First-principles data

At the r²SCAN-D4/SMD//B3LYP-D4 level, Ti–O hydrolysis (cluster: Ti(OH)2F-OTi(OH)3, model for: TiO2, reagent and solvent: water) (3 further explicit waters, in pure water, hydrolysis) (remark: this method missed its lab check; the change with temperature is unreliable; the metal has fewer neighbors than in many solids, so may react far more easily than its film; the metal may hold too few waters; ωB97M-V's barriers on metals are below measured ones; forms with a further bridge, which can be much lower, were left out) shows a log10 of the Eyring rate constant per bond (s⁻¹) in pure water at 80 °C of 6.5 and a log10 of the Eyring rate constant per bond (s⁻¹) in pure water at 160 °C of 6.0. According to PBE0-D3(BJ)/SMD//B3LYP-D4, acid-mediated hydrolysis of the silicon–fluorine bond by aqueous H3O⁺ on a halogen-etched silicon surface modeled as a SiH(SiH3)2–F cluster (3 further explicit waters, etchant at 1 mol/L, associative path) (remark: this method missed its lab check; the change with temperature is unreliable; probably too high, as the hydronium must stay beside the bond) has a log10(k_Eyring/s⁻¹) per bond at 80 °C with 1 mol/L etchant of -1.7 and a log10(k_Eyring/s⁻¹) per bond at 160 °C with 1 mol/L etchant of -0.8. According to PBE0-D3(BJ)/SMD//B3LYP-D4, the NH3-aided attack of water that breaks the Ge–Ge bond of the Ge cluster model Ge(GeH3)(OH)2-GeH3 in the aqueous phase (3 further explicit waters, etchant at 1 mol/L, associative path) (remark: this method missed its lab check; the change with temperature is unreliable; ωB97M-V's barriers for Ge and SiGe are far above those from measured etch rates) has a log10(k_Eyring/s⁻¹) per bond at 80 °C with 1 mol/L etchant of -3.2. According to PBE0-D3(BJ)/SMD//B3LYP-D4, the aqueous cleavage of the Si-O bond of Si(OH)2-O in the ring Si(OH)2O(SiH2O)3 (a cluster model of SiO2) by OH⁻ (3 further explicit waters, etchant at 1 mol/L, associative path) (remark: this method missed its lab check; the change with temperature is unreliable) has a log10(k_Eyring/s⁻¹) per bond at 80 °C with 1 mol/L etchant of 2.0. According to LC-ωPBE-D3(BJ)/SMD//B3LYP-D4, the Si-N cleavage reaction in silicon nitride wet etching by aqueous H2PO4⁻ (model cluster SiF3-NHSiH3) (3 further explicit waters, etchant at 1 mol/L, associative path) (remark: this method missed its lab check; the change with temperature is unreliable; ωB97M-V's Si-N barriers are far below those from measured etch rates) has a log10(k_Eyring/s⁻¹) per bond at 80 °C with 1 mol/L etchant of 6.8 and a log10(k_Eyring/s⁻¹) per bond at 160 °C with 1 mol/L etchant of 7.3. According to LC-ωPBE-D3(BJ)/SMD//B3LYP-D4, the combined attack of HF and H3O⁺ on a Ge(OH)3-OGe(OH)3 cluster representing GeO2 with Ge–O bond rupture in aqueous medium (3 further explicit waters, etchant at 1 mol/L, its parts already together, associative path) (remark: this method missed its lab check; the change with temperature is unreliable) has a base-10 logarithm of the per-bond Eyring rate in s⁻¹ at 80 °C and a pre-associated etchant concentration of 1 mol L⁻¹ of 5.0. According to r²SCAN-D4/SMD//B3LYP-D4, the cleavage of the Si–Si bond in the Si cluster model SiH(SiH3)2-SiH3 by aqueous OH⁻ (3 further explicit waters, etchant at 1 mol/L, associative path) (remark: this method missed its lab check; the change with temperature is unreliable) has a log10(k_Eyring/s⁻¹) per bond at 80 °C with 1 mol/L etchant of 1.4. According to ωB97M-V/C-PCM//B3LYP-D4, the aqueous cleavage of the Si-N bond of Si(NH2)3-NHSiH3 (a cluster model of silicon nitride) by water (3 further explicit waters, in pure water, associative path) (remark: this method missed its lab check; the change with temperature is unreliable; ωB97M-V's Si-N barriers are far below those from measured etch rates) has a log10 of the Eyring rate constant per bond (s⁻¹) in pure water at 80 °C of -0.4 and a log10 of the Eyring rate constant per bond (s⁻¹) in pure water at 160 °C of 0.6.